α-cristobalite SiO2(101) with 4.9 single silanols per nm², surface O atom (bonded to H and Si, and to Al of the adsorbate; 0.1 Å below the adsorbate-free surface's top heavy atom) beside the adsorbed product of the step O-H* + O-AlCl2* → (O)2AlCl* + HCl (earlier: AlCl3 monomer binds at O-H and loses Cl as HCl), coverage 0.61 per nm² by HSE06 ΔSCF on r²SCAN+rVV10 geometries (remark: its lab check passed, but had no case like this; the product may have lower forms) → EB(O 1s) (adsorbate-free surface E_vac = 0, calibrated to one experimental line) 540.52 eV, ΔBE(O 1s) vs. the substrate peak 2.57 eV
hydroxylated hexagonal La2O3(0001), with 10.0 OH per nm², surface O atom (bonded to 2 La, and to Ta of the adsorbate; 0.2 Å below the adsorbate-free surface's top heavy atom) beside the adsorbed product of the step O-Ta(NtBu)(NEt2)2* + H2O → O-Ta(NtBu)(NEt2)(OH)* + HNEt2 (earlier: Ta(NtBu)(NEt2)3 binds at O-H and loses NEt2 as HNEt2), coverage 0.83 per nm² by HSE06 ΔSCF on r²SCAN+rVV10 geometries (remark: its lab check passed, but had no case like this; one of several forms of this termination; the surface is metastable, as it has a lower form; the product may have lower forms; a little less sure, as it converged slowly) → EB(O 1s) (adsorbate-free surface E_vac = 0, calibrated to one experimental line) 532.97 eV
fluorinated hexagonal (wurtzite) ZnO(10-10) with a surface F density of 11.9 nm⁻², O atom (in C5H7O2; bonded to C, and to 2 Zn of the surface) of reacted acetylacetone (enol) (split into C5H7O2 (on Zn) and H (on O)), surface coverage 0.75 nm⁻² by PBEsol ΔSCF on r²SCAN+rVV10 geometries (remark: its lab check passed, but had no case like this; the surface is metastable, as it has a lower form; other products may be lower) → EB(O 1s) (adsorbate-free surface E_vac = 0, calibrated to one experimental line) 538.03 eV, ΔBE(O 1s) vs. the substrate peak 0.84 eV
amorphous Al2O3 with a surface OH density of 7.2 nm⁻², surface O atom (bonded to 2 Al, and to Zn of the adsorbate; 2.2 Å below the adsorbate-free surface's top heavy atom) beside the adsorbed product of the step O-H* + ZnEt2 → O-ZnEt* + C2H6, surface coverage 0.90 nm⁻² by PBEsol ΔSCF on r²SCAN+rVV10 geometries (remark: its lab check passed, but had no case like this; one small patch, and a learned potential made the glass; the surface is metastable, as it has a lower form; the product may have lower forms) → EB(O 1s) (adsorbate-free surface E_vac = 0, calibrated to one experimental line) 536.17 eV, ΔBE(O 1s) vs. the substrate peak 0.13 eV
hydroxylated anatase TiO2(001) surface (4.7 terminal OH/nm²), surface O atom (bonded to H and Ti, and to Al of the adsorbate; donating an H bond to O; level with the adsorbate-free surface's top heavy atom) beside intact adsorbed AlMe2Cl, surface coverage 0.78 nm⁻² by PBEsol ΔSCF on r²SCAN+rVV10 geometries (remark: its lab check passed, but had no case like this; the real surface's full reconstruction is left out; at best metastable, as a reacted form is lower) → EB(O 1s) (adsorbate-free surface E_vac = 0, calibrated to one experimental line) 536.98 eV, ΔBE(O 1s) vs. the substrate peak 1.29 eV
hydroxylated (-111) surface of monoclinic HfO2 with 2.3 terminal and 2.3 bridging OH groups per nm², O atom (in C5CrO5; bonded to C; O-C 1.15 Å) of the adsorbed product of the step Cr(CO)6 → Cr(CO)5* + CO, surface coverage 0.76 nm⁻² by r²SCAN ΔSCF on r²SCAN+rVV10 geometries (remark: its lab check passed, but had no case like this; the product may have lower forms; less sure, as electrons probably drifted into a level that the hole pulls down) → EB(O 1s) (adsorbate-free surface E_vac = 0, calibrated to one experimental line) 538.11 eV, ΔBE(O 1s) vs. the substrate peak 2.90 eV, final-state contribution to the O 1s core-level shift relative to the substrate peak 0.88 eV
OH-terminated m-ZrO2(-111) (4.5 bridging OH nm⁻²), surface O atom (bonded to H and Zr; accepting an H bond from O; 0.3 Å above the adsorbate-free surface's top heavy atom) beside intact adsorbed H2O, surface coverage 0.75 nm⁻² by HSE06 ΔSCF on r²SCAN+rVV10 geometries (remark: its lab check passed, but had no case like this; a bond of the surface opens) → EB(O 1s) (adsorbate-free surface E_vac = 0, calibrated to one experimental line) 535.88 eV, ΔBE(O 1s) vs. the substrate peak 1.25 eV